Relaxed structures from a DFT study of interstitial O near the interface of monoclinic HfO2(001) on amorphous SiO2

They can include metastable forms and reference structures, such as a clean host or a free molecule. Learned potentials proposed many of the starting structures, and made any amorphous part.

A periodic cell (Hf50O179Si39, charge +1, net moment 1 μB), relaxed in r2SCAN:
268
Lattice="11.4649 0 0 0.1224 11.5557 0 0 0 26.6217" pbc="T T T"
O 10.496 1.821 0.111
O 0.531 4.068 0.061
O 2.891 8.632 0.105
O 7.939 8.806 0.099
O 3.45 11.31 0.092
O 1.182 6.725 0.22
O 6.169 4.148 0.307
O 2.791 2.284 0.517
O 9.645 5.3 0.516
O 0.597 9.303 0.526
O 7.46 0.232 0.631
Hf 5.689 11.382 0.665
O 5.463 6.99 0.767
Hf 3.551 6.768 0.958
Hf 10 9.006 0.971
Hf 0.788 2.226 1.221
Hf 7.774 4.482 1.243
Hf 9.133 0.774 1.402
Hf 4.735 3.18 1.379
Hf 0.137 5.576 1.581
Hf 2.414 10.09 1.556
Hf 6.828 7.98 1.671
O 1.196 0.303 1.782
O 8.316 2.676 1.815
O 3.615 4.885 1.76
O 5.853 9.716 1.889
O 10.639 7.348 2.01
O 5.482 1.442 2.371
O 10.142 10.682 2.41
O 0.92 3.767 2.548
O 7.759 6.159 2.468
O 3.296 8.345 2.583
O 10.823 1.744 2.744
O 8.619 8.667 2.72
O 6.305 4.018 2.827
O 1.68 6.268 2.834
O 3.863 10.959 2.789
O 3.551 2.845 3.236
O 10.329 5.109 3.233
O 8.153 0.552 3.293
O 1.26 9.73 3.295
O 5.902 7.576 3.505
Hf 7.152 2.286 3.68
Hf 2.629 4.61 3.694
Hf 9.501 6.967 3.705
Hf 4.845 9.342 3.748
Hf 0.343 11.551 3.653
Hf 3.986 1.048 4.024
Hf 10.866 3.348 4.149
Hf 1.783 7.925 4.137
Hf 8.679 10.295 4.093
Hf 6.329 5.683 4.166
O 1.947 0.784 4.414
O 8.862 3.037 4.511
O 4.329 5.392 4.479
O 6.663 10.032 4.46
O 11.235 7.555 4.576
O 5.876 1.306 5.044
O 1.315 3.628 5.106
O 8.23 5.923 5.122
O 10.56 10.539 5.059
O 3.66 8.241 5.173
O 11.156 1.463 5.337
O 6.606 3.776 5.39
O 2.071 6.069 5.431
O 8.951 8.382 5.371
O 4.379 10.712 5.363
O 3.607 2.038 5.915
O 8.292 11.293 5.935
O 10.507 4.384 5.97
O 1.382 8.952 5.964
O 5.969 6.582 6.063
Hf 1.603 1.735 6.274
Hf 8.487 4.06 6.342
Hf 10.857 8.621 6.339
Hf 6.293 10.959 6.292
Hf 3.943 6.355 6.369
Hf 9.914 0.42 6.702
Hf 5.336 2.74 6.707
Hf 0.777 5.06 6.783
Hf 7.712 7.343 6.781
Hf 3.129 9.65 6.752
O 2.142 11.434 7.049
O 8.986 2.244 7.137
O 4.374 4.524 7.141
O 6.716 9.116 7.105
O 11.331 6.857 7.252
O 6.232 1.047 7.667
O 1.665 3.357 7.715
O 10.901 10.282 7.66
O 8.584 5.658 7.782
O 4.014 7.949 7.782
O 0.113 1.301 7.942
O 4.797 10.521 7.946
O 7.023 3.632 8
O 9.363 8.205 8.017
O 2.458 5.915 8.056
O 8.846 0.098 8.52
O 4.299 2.425 8.548
O 2.046 9.303 8.59
O 11.173 4.715 8.656
O 6.671 7.039 8.701
Hf 7.931 1.884 8.902
Hf 5.684 8.808 8.94
Hf 1.097 11.125 8.87
Hf 3.345 4.191 8.956
Hf 10.245 6.53 9.07
Hf 4.739 0.599 9.287
Hf 9.396 9.842 9.337
Hf 0.175 2.887 9.363
Hf 7.107 5.208 9.434
Hf 2.491 7.512 9.434
O 2.739 0.239 9.666
O 7.41 9.566 9.715
O 9.657 2.442 9.89
O 5.081 4.901 9.883
O 0.525 7.133 9.957
O 11.28 10.113 10.225
O 6.617 0.854 10.268
O 2.066 3.131 10.293
O 8.972 5.402 10.418
O 4.401 7.738 10.427
O 0.485 0.979 10.508
O 7.347 3.309 10.537
O 5.177 10.235 10.52
O 2.793 5.594 10.662
O 9.649 7.967 10.692
O 4.354 1.614 11.095
O 9.003 11.002 11.121
O 2.106 8.845 11.162
O 11.309 3.8 11.307
Hf 2.351 1.196 11.499
O 6.698 6.119 11.512
Hf 9.246 3.651 11.6
Hf 4.705 5.94 11.649
Hf 7.115 10.503 11.589
Hf 11.47 8.41 11.684
Hf 10.632 0.084 11.844
Hf 6.162 2.231 11.803
Hf 3.971 9.494 11.945
Hf 1.639 4.497 11.996
Hf 8.366 7.035 12.367
O 7.545 8.787 12.371
O 3.055 11.122 12.354
O 4.986 3.848 12.549
O 1.55 7.396 12.632
O 11.019 9.976 12.755
O 7.239 0.727 12.896
O 9.667 1.702 12.85
O 2.564 2.872 12.875
O 7.646 3.131 13.041
O 0.786 0.811 13.062
O 9.469 4.974 13.068
O 4.141 7.784 13.086
O 5.525 10.521 13.075
O 3.217 5.543 13.238
O 10.422 7.218 13.164
O 0.625 5.183 13.517
Si 4.018 3.031 13.6
O 4.755 1.536 13.676
Si 8.267 1.767 13.692
Si 2.785 7.057 13.658
Si 10.638 5.737 13.896
O 7.914 6.78 14.303
O 1.584 10.046 14.294
Si 5.231 11.553 14.293
Si 0.953 0.043 14.462
O 10.027 10.971 15.012
O 3.87 3.565 15.067
O 2.324 7.609 15.111
O 4.119 10.787 15.165
O 8.189 1.82 15.31
O 6.224 0.28 15.4
O 11.08 0.176 15.451
O 1.986 0.721 15.52
O 10.524 5.457 15.482
Si 1.538 8.987 15.53
O 8.81 8.858 15.592
Si 8.035 7.44 15.757
O 11.442 8.735 15.814
Si 10.116 9.652 16.028
Si 6.898 1.453 16.275
Si 3.056 11.19 16.309
O 6.595 7.723 16.401
O 5.956 2.778 16.461
Si 4.571 3.644 16.516
O 2.277 9.815 16.729
O 4.716 5.23 16.778
O 8.807 6.594 16.927
Si 10.194 5.781 17.038
O 10.102 10.135 17.542
O 3.583 0.383 17.567
O 3.502 3.034 17.55
O 11.417 6.669 17.628
O 7.197 0.812 17.726
O 4.454 7.792 17.688
Si 6.004 8.314 17.776
O 6.369 9.883 17.812
Si 4.083 6.217 17.914
O 2.49 6.054 17.996
O 10.055 4.54 18.104
Si 3.113 1.717 18.387
O 1.528 1.62 18.653
Si 1.1 6.396 18.738
Si 7.01 11.082 18.706
Si 10.016 10.539 19.093
O 6.577 7.681 19.169
O 10.751 0.323 19.342
O 4.816 5.717 19.268
O 8.429 10.712 19.416
Si 10.699 4.31 19.61
O 1.286 7.705 19.64
O 3.97 1.777 19.735
O 0.62 5.152 19.651
Si 0.389 1.407 19.795
O 5.876 11.357 19.82
O 11.033 2.779 19.946
Si 6.053 6.418 20.036
O 10.703 9.377 19.992
O 7.285 5.407 20.259
Si 0.699 8.901 20.524
O 1.803 10.096 20.461
Si 4.802 0.774 20.687
O 9.73 4.824 20.801
O 1.155 0.966 21.173
O 5.852 1.662 21.52
Si 8.28 4.987 21.469
O 5.444 6.801 21.496
Si 2.179 11.218 21.583
O 3.781 11.536 21.55
O 5.203 4.155 21.984
O 7.736 3.57 22.1
O 0.553 8.449 22.076
Si 6.245 2.969 22.36
Si 5.028 5.663 22.57
O 8.274 6.169 22.609
O 1.702 10.602 23.029
O 3.543 5.797 23.127
Si 0.75 9.315 23.424
O 6.018 5.79 23.846
O 6.076 2.457 23.899
Si 7.408 6.577 23.939
O 10.777 9.783 23.974
O 7.123 8.14 24.227
O 10.129 0.679 24.334
O 11.213 2.975 24.423
O 1.735 4.607 24.381
O 8.278 10.392 24.502
O 3.544 1.418 24.591
Si 3.232 5.142 24.581
O 1.353 8.394 24.608
O 10.756 5.51 24.756
Si 9.806 10.746 24.808
Si 4.83 2.41 24.904
O 4.172 3.873 24.972
Si 0.341 4.336 25.068
Si 11.088 1.596 25.207
O 8.183 6.006 25.249
Si 7.274 9.376 25.278
O 1.13 1.066 25.673
O 3.446 6.202 25.724
O 5.944 10.164 25.714
Si 9.705 6.209 25.758
Si 2.765 1.082 25.975
O 10.156 7.719 26.006
Si 1.39 8.208 26.203
O 5.237 1.805 26.375
O 9.972 10.753 26.43

A periodic cell (Hf50O179Si39, charge +1, net moment 1 μB), relaxed in r2SCAN:
268
Lattice="11.4649 0 0 0.1224 11.5557 0 0 0 26.6217" pbc="T T T"
O 10.498 1.842 0.117
O 0.523 4.084 0.067
O 2.901 8.643 0.113
O 7.953 8.835 0.107
O 3.455 11.329 0.086
O 1.183 6.736 0.237
O 6.188 4.16 0.302
O 2.799 2.305 0.515
O 9.658 5.327 0.521
O 0.61 9.322 0.53
O 7.472 0.271 0.618
Hf 5.703 11.413 0.66
O 5.477 7.016 0.777
Hf 3.565 6.789 0.984
Hf 10.016 9.029 0.981
Hf 0.796 2.249 1.221
Hf 7.788 4.51 1.243
Hf 9.143 0.796 1.402
Hf 4.75 3.199 1.365
Hf 2.43 10.117 1.55
Hf 0.145 5.592 1.586
Hf 6.847 8.007 1.675
O 1.208 0.328 1.778
O 8.341 2.709 1.823
O 3.641 4.902 1.766
O 5.88 9.75 1.892
O 10.657 7.372 2.019
O 5.501 1.471 2.359
O 10.157 10.71 2.416
O 0.939 3.792 2.549
O 7.776 6.189 2.468
O 3.319 8.381 2.585
O 8.639 8.693 2.736
O 10.841 1.769 2.753
O 6.327 4.049 2.826
O 1.71 6.294 2.822
O 3.881 10.992 2.78
O 3.577 2.874 3.235
O 10.339 5.13 3.237
O 8.159 0.576 3.284
O 1.273 9.759 3.283
O 5.921 7.612 3.505
Hf 0.248 0.027 3.655
Hf 7.179 2.321 3.677
Hf 2.658 4.639 3.689
Hf 9.525 6.995 3.716
Hf 4.871 9.38 3.741
Hf 4.009 1.08 4.017
Hf 1.802 7.955 4.124
Hf 8.71 10.331 4.096
Hf 10.894 3.377 4.153
Hf 6.354 5.719 4.164
O 1.97 0.827 4.405
O 8.89 3.043 4.535
O 4.354 5.436 4.471
O 6.696 10.054 4.47
O 11.258 7.574 4.586
O 5.9 1.349 5.036
O 1.339 3.666 5.099
O 8.252 5.961 5.122
O 10.586 10.579 5.06
O 3.68 8.281 5.162
O 11.185 1.5 5.357
O 6.639 3.823 5.388
O 2.094 6.113 5.415
O 8.989 8.424 5.399
O 4.411 10.755 5.351
O 3.634 2.073 5.912
O 1.401 8.998 5.927
O 8.323 11.364 5.926
O 10.533 4.44 5.956
O 5.994 6.643 6.058
Hf 1.633 1.775 6.276
Hf 8.521 4.096 6.341
Hf 10.895 8.661 6.35
Hf 6.328 11 6.281
Hf 3.963 6.413 6.358
Hf 9.948 0.447 6.717
Hf 5.359 2.793 6.695
Hf 3.142 9.691 6.729
Hf 0.807 5.11 6.768
Hf 7.731 7.393 6.787
O 2.15 11.47 7.022
O 4.395 4.576 7.108
O 6.782 9.188 7.134
O 9.073 2.301 7.195
O 11.371 6.913 7.279
O 6.276 1.097 7.657
O 1.68 3.407 7.695
O 10.924 10.317 7.653
O 8.614 5.71 7.765
O 4.041 8.008 7.77
O 4.831 10.566 7.929
O 0.143 1.325 7.982
O 7.072 3.668 7.989
O 2.477 5.979 8.031
O 9.389 8.233 8.092
O 8.848 0.105 8.538
O 4.345 2.492 8.536
O 2.038 9.343 8.514
O 11.175 4.757 8.625
O 6.706 7.102 8.686
Hf 7.975 1.921 8.914
Hf 3.382 4.279 8.935
Hf 1.135 11.146 8.871
Hf 5.7 8.864 8.953
Hf 10.291 6.574 9.095
Hf 4.808 0.645 9.231
Hf 0.196 2.949 9.348
Hf 7.175 5.269 9.393
Hf 2.536 7.596 9.446
Hf 9.389 9.868 9.386
O 2.782 0.342 9.589
O 5.161 4.989 9.804
O 7.4 9.577 9.814
O 9.703 2.333 10.016
O 0.556 7.171 10.016
O 2.06 3.256 10.247
O 11.244 10.27 10.213
O 6.661 0.895 10.262
O 9.032 5.425 10.369
O 4.444 7.82 10.383
O 7.41 3.376 10.523
O 0.568 1.114 10.592
O 2.887 5.662 10.594
O 5.125 10.307 10.551
O 9.76 8.023 10.857
O 4.417 1.675 11.016
O 2.114 8.912 11.1
O 11.282 3.927 11.238
O 8.978 10.985 11.203
Hf 2.488 1.341 11.387
O 6.796 6.239 11.506
Hf 9.248 3.736 11.607
Hf 4.791 6.012 11.561
Hf 10.559 0.268 11.687
Hf 7.036 10.536 11.664
Hf 6.191 2.296 11.786
Hf 0.207 8.33 11.789
Hf 3.805 9.584 11.937
Hf 1.57 4.663 11.971
O 2.788 11.227 12.326
O 5.094 3.988 12.379
O 1.541 6.87 12.528
Hf 8.425 7.142 12.475
O 7.528 8.88 12.513
O 11.334 10.232 12.704
O 2.603 2.983 12.765
O 7.211 0.757 12.894
O 9.623 1.751 12.855
O 4.016 7.763 12.977
O 7.641 3.186 13.066
O 9.449 5.085 13.068
O 5.312 10.688 13.106
O 3.384 5.368 13.201
O 10.57 7.235 13.312
O 0.413 0.711 13.477
O 4.867 1.839 13.535
Si 4.028 3.372 13.487
O 0.544 4.865 13.634
Si 2.791 6.846 13.569
Si 8.218 1.802 13.694
Si 10.679 5.684 13.978
O 1.511 9.297 14.104
Si 4.912 0.301 14.21
O 0.524 1.853 14.154
Si 0.483 10.645 14.288
O 8.012 6.88 14.401
O 3.494 0.112 14.909
O 3.922 3.659 15.03
O 10.508 10.313 14.995
O 2.43 7.122 15.114
O 8.1 1.728 15.305
O 5.992 0.298 15.397
O 10.512 5.431 15.567
Si 1.832 8.565 15.558
O 1.221 11.284 15.651
Si 8.107 7.251 15.961
Si 2.743 11.088 16.129
O 9.2 8.422 16.184
Si 6.788 1.4 16.271
O 0.424 8.513 16.325
Si 10.479 9.359 16.306
O 2.944 9.476 16.291
O 5.889 2.736 16.519
Si 4.486 3.572 16.532
O 6.661 7.714 16.469
O 4.644 5.112 16.962
O 8.566 6.076 17.009
Si 10.084 5.533 17.138
O 3.327 2.868 17.399
O 3.04 0.241 17.497
O 10.384 10.255 17.622
O 7.146 0.729 17.688
O 4.416 7.694 17.656
O 11.162 6.535 17.827
Si 5.935 8.275 17.786
O 6.229 9.86 17.803
O 2.359 6.054 18.002
Si 3.969 6.168 17.994
O 10.101 4.25 18.163
Si 2.879 1.624 18.321
Si 6.969 11.01 18.677
O 1.339 1.734 18.772
Si 0.977 6.328 18.805
O 6.475 7.699 19.212
Si 10.021 10.526 19.162
O 8.404 10.588 19.311
O 4.642 5.782 19.415
O 10.633 0.338 19.583
O 3.89 1.606 19.563
Si 10.672 4.229 19.718
O 0.605 5.058 19.735
O 1.195 7.656 19.673
O 5.91 11.325 19.851
Si 0.302 1.409 19.981
Si 5.948 6.455 20.099
O 10.648 9.344 20.077
O 10.951 2.757 20.279
O 7.174 5.426 20.274
O 1.761 10.053 20.487
Si 4.755 0.744 20.614
Si 0.651 8.859 20.572
O 9.646 4.898 20.775
O 1.167 0.922 21.275
O 5.723 1.753 21.407
Si 8.2 5.009 21.456
O 3.783 11.493 21.526
O 5.423 6.869 21.58
Si 2.189 11.159 21.61
O 5.154 4.218 22.017
O 7.676 3.573 22.059
O 0.537 8.404 22.122
Si 6.175 2.994 22.312
Si 4.999 5.715 22.631
O 8.216 6.169 22.617
O 1.755 10.534 23.062
O 3.512 5.851 23.177
Si 0.763 9.282 23.456
O 6.032 2.425 23.835
O 5.988 5.816 23.91
Si 7.387 6.59 23.963
O 10.807 9.794 24.005
O 7.122 8.158 24.242
O 10.136 0.69 24.337
O 11.187 2.997 24.429
O 1.735 4.59 24.398
O 8.298 10.401 24.503
O 3.525 1.429 24.582
Si 3.221 5.146 24.61
O 1.357 8.351 24.629
O 10.764 5.539 24.76
Si 9.822 10.758 24.819
Si 4.818 2.41 24.878
O 4.18 3.881 24.965
Si 0.331 4.351 25.074
Si 11.084 1.617 25.21
O 8.188 6.027 25.261
Si 7.286 9.397 25.284
O 1.127 1.095 25.678
O 5.958 10.19 25.716
O 3.439 6.185 25.769
Si 9.712 6.236 25.763
Si 2.763 1.101 25.975
O 10.162 7.744 26.016
Si 1.399 8.212 26.224
O 5.242 1.819 26.351
O 9.982 10.776 26.442

A periodic cell (Hf50O179Si39, charge +1, net moment 1 μB), relaxed in r2SCAN:
268
Lattice="11.4649 0 0 0.1224 11.5557 0 0 0 26.6217" pbc="T T T"
O 0.532 4.076 0.049
O 10.494 1.827 0.094
O 2.905 8.642 0.135
O 7.943 8.842 0.111
O 3.46 11.321 0.095
O 1.19 6.725 0.223
O 6.152 4.159 0.294
O 2.786 2.297 0.513
O 9.645 5.293 0.528
O 7.461 0.248 0.617
O 0.6 9.305 0.556
Hf 5.683 11.404 0.69
O 5.479 6.993 0.756
Hf 3.57 6.773 0.964
Hf 10.001 9.012 0.984
Hf 0.782 2.229 1.218
Hf 7.76 4.491 1.237
Hf 9.13 0.786 1.401
Hf 4.728 3.188 1.386
Hf 0.136 5.575 1.587
Hf 2.421 10.104 1.574
Hf 6.833 7.989 1.679
O 1.199 0.314 1.78
O 8.309 2.684 1.802
O 3.615 4.892 1.755
O 5.854 9.723 1.885
O 10.633 7.346 2.003
O 5.479 1.443 2.358
O 10.136 10.688 2.4
O 0.918 3.766 2.542
O 7.755 6.161 2.464
O 3.3 8.344 2.59
O 10.813 1.745 2.733
O 8.62 8.667 2.722
O 6.298 4.019 2.818
O 1.677 6.265 2.829
O 3.872 10.965 2.785
O 3.553 2.85 3.233
O 10.33 5.11 3.234
O 8.145 0.556 3.283
O 1.261 9.74 3.291
O 5.899 7.578 3.498
Hf 0.215 0.001 3.655
Hf 7.145 2.291 3.682
Hf 2.623 4.614 3.699
Hf 9.497 6.965 3.71
Hf 4.843 9.342 3.754
Hf 3.979 1.053 4.031
Hf 1.78 7.926 4.134
Hf 8.672 10.3 4.095
Hf 10.861 3.348 4.15
Hf 6.322 5.683 4.17
O 1.941 0.787 4.407
O 8.856 3.034 4.502
O 4.324 5.392 4.473
O 6.661 10.028 4.456
O 11.231 7.554 4.563
O 5.87 1.311 5.035
O 10.553 10.545 5.049
O 1.311 3.631 5.1
O 8.225 5.922 5.118
O 3.657 8.242 5.17
O 11.15 1.463 5.331
O 6.601 3.777 5.382
O 2.067 6.073 5.419
O 8.95 8.382 5.371
O 4.377 10.719 5.353
O 3.597 2.039 5.907
O 1.368 8.961 5.929
O 8.284 11.296 5.928
O 10.499 4.375 5.96
O 5.96 6.582 6.056
Hf 1.594 1.731 6.279
Hf 8.481 4.05 6.341
Hf 10.854 8.615 6.336
Hf 6.285 10.954 6.294
Hf 3.932 6.352 6.376
Hf 9.908 0.412 6.704
Hf 5.321 2.743 6.71
Hf 3.112 9.646 6.743
Hf 0.776 5.057 6.778
Hf 7.703 7.34 6.782
O 2.137 11.437 7.038
O 8.972 2.231 7.131
O 4.363 4.523 7.135
O 6.716 9.116 7.101
O 11.314 6.848 7.231
O 10.882 10.271 7.647
O 6.215 1.041 7.659
O 1.651 3.348 7.708
O 8.576 5.645 7.772
O 4.006 7.948 7.774
O 0.101 1.285 7.939
O 4.785 10.512 7.938
O 7.014 3.619 7.99
O 2.445 5.913 8.043
O 9.35 8.189 8.029
O 8.827 0.074 8.52
O 4.278 2.42 8.538
O 2.007 9.29 8.51
O 11.149 4.7 8.622
O 6.666 7.028 8.684
Hf 7.907 1.864 8.896
Hf 5.668 8.799 8.941
Hf 1.087 11.103 8.865
Hf 3.319 4.197 8.965
Hf 10.229 6.505 9.052
Hf 4.712 0.59 9.279
Hf 9.375 9.825 9.344
Hf 0.158 2.884 9.357
Hf 7.091 5.197 9.423
Hf 2.497 7.547 9.444
O 2.713 0.237 9.661
O 7.393 9.528 9.729
O 9.636 2.421 9.871
O 5.085 4.883 9.854
O 0.526 7.099 9.916
O 11.254 10.11 10.211
O 6.596 0.826 10.259
O 2.019 3.159 10.296
O 8.953 5.387 10.414
O 4.421 7.726 10.396
O 0.454 0.976 10.519
O 7.33 3.284 10.53
O 5.142 10.222 10.523
O 2.82 5.588 10.637
O 9.687 7.907 10.719
O 4.323 1.619 11.066
O 2.102 8.848 11.109
O 8.964 10.951 11.139
O 11.251 3.852 11.257
Hf 2.321 1.21 11.497
O 6.699 6.104 11.494
Hf 9.212 3.61 11.579
Hf 4.696 5.911 11.621
Hf 7.056 10.443 11.61
Hf 0.112 8.246 11.682
Hf 6.132 2.187 11.791
Hf 10.739 11.545 11.805
Hf 3.846 9.467 11.898
Hf 1.55 4.575 12.023
Hf 8.408 6.986 12.304
O 7.541 8.733 12.36
O 3.047 11.158 12.362
O 5.007 3.849 12.491
O 1.445 6.882 12.56
O 10.989 9.834 12.712
O 9.637 1.644 12.81
O 2.538 2.884 12.835
O 7.205 0.657 12.896
O 7.608 3.07 13.048
O 3.991 7.724 13.014
O 0.735 0.708 13.076
O 9.362 4.931 13.066
O 5.463 10.486 13.115
O 10.463 7.086 13.188
O 3.275 5.396 13.272
Si 3.992 3.091 13.537
O 4.772 1.586 13.614
Si 2.699 6.886 13.578
Si 8.24 1.704 13.654
O 0.482 4.788 13.659
Si 10.586 5.582 13.919
O 1.607 9.86 14.224
Si 5.019 0.04 14.251
O 7.971 6.82 14.293
Si 0.889 11.348 14.381
O 10.767 11.117 14.851
O 3.86 3.513 15.049
O 2.256 7.423 15.054
O 3.903 11.03 15.097
O 8.864 9.086 15.205
O 8.174 1.682 15.285
O 6.102 0.259 15.427
O 10.37 5.38 15.519
Si 1.579 8.824 15.485
Si 10.265 9.748 15.528
Si 8.153 7.637 15.638
O 1.489 0.433 15.694
O 11.445 8.699 15.802
Si 6.854 1.418 16.249
Si 2.866 11.135 16.311
O 6.75 7.916 16.357
O 5.96 2.773 16.451
Si 4.556 3.612 16.486
O 2.348 9.62 16.678
O 4.687 5.199 16.764
O 9.045 7.019 16.872
Si 10.234 5.925 17.026
O 9.869 10.53 17.035
O 3.476 2.991 17.509
O 0.145 6.644 17.487
O 3.375 0.332 17.579
O 4.587 7.768 17.642
O 7.179 0.828 17.73
Si 6.109 8.34 17.766
Si 4.175 6.215 17.925
O 6.393 9.92 17.876
O 10.385 9.82 18.064
O 9.971 4.805 18.211
O 2.595 6.156 18.164
Si 3.041 1.713 18.375
O 1.462 1.697 18.697
Si 1.142 6.495 18.745
Si 6.976 11.145 18.744
O 4.963 5.699 19.236
O 6.684 7.69 19.15
O 10.688 0.448 19.502
Si 9.987 10.645 19.53
O 8.396 10.792 19.506
O 1.124 7.882 19.566
O 3.927 1.781 19.705
Si 10.684 4.479 19.668
O 0.615 5.301 19.695
Si 0.37 1.551 19.88
O 11.016 2.925 19.941
O 5.842 11.4 19.854
Si 6.14 6.448 20.044
O 7.371 5.459 20.316
O 10.654 9.543 20.476
O 1.783 10.205 20.514
Si 4.776 0.845 20.703
Si 0.73 8.973 20.655
O 9.787 4.918 20.935
O 1.143 1.084 21.242
O 5.851 1.751 21.478
O 5.464 6.848 21.472
O 3.643 0.081 21.606
Si 8.316 5.043 21.563
Si 2.165 11.323 21.649
O 5.221 4.221 21.971
O 7.753 3.617 22.151
O 0.762 8.409 22.16
Si 6.247 3.029 22.369
Si 5.028 5.724 22.562
O 8.283 6.222 22.693
O 3.537 5.849 23.105
O 1.688 10.682 23.078
Si 0.8 9.345 23.483
O 6.053 2.48 23.887
O 5.996 5.838 23.853
O 10.783 9.767 23.943
Si 7.385 6.616 24.005
O 10.161 0.669 24.313
O 7.1 8.177 24.261
O 11.248 2.97 24.408
O 1.705 4.689 24.359
O 8.293 10.404 24.492
O 3.532 1.43 24.587
Si 3.216 5.185 24.561
O 1.395 8.442 24.663
O 10.701 5.488 24.753
Si 9.825 10.74 24.799
Si 4.808 2.436 24.898
O 4.139 3.895 24.92
Si 0.33 4.35 25.061
Si 11.102 1.596 25.2
O 8.141 6.03 25.317
Si 7.277 9.421 25.3
O 1.135 1.058 25.675
O 3.456 6.227 25.716
O 5.946 10.211 25.714
Si 9.688 6.211 25.78
Si 2.768 1.089 25.981
O 10.151 7.719 26.008
Si 1.404 8.216 26.25
O 5.223 1.832 26.365
O 9.994 10.749 26.415
